Computed values

Formula	Method	Vertical distance across the interface [Å]
In(101) on LaGaO3(100)	r²SCAN+rVV10	2.25
Ru(0001) on PbF2(111) (fluorite structure)	r²SCAN+rVV10	2.21
Nb(110) on YAlO3(010)	r²SCAN+rVV10	1.59
In(101) on 4H-structured SiC(11−20)	r²SCAN+rVV10	2.36
CoAl(110) on SrF2(110)	r²SCAN+rVV10	2.24
Al(001) on AlF3(01−12) (rhombohedral trifluoride structure)	r²SCAN+rVV10	1.77
Ta(110) on AlF3(01−12)	r²SCAN+rVV10	1.62
Ta(110) on α-cristobalite-structured SiO2(001)	r²SCAN+rVV10	1.27